Calculated properties

Compound  Case  Theory  Remark  Energy relative to the polar form [meV per 4-atom cell]
monolayer of GeS isostructural with SnS  at +4% strain along the armchair axis with the other axis held, in a form with the polar displacement turned along the zigzag axis, on the polar form's lattice  r²SCAN+rVV10  not checked against measurements  1057.91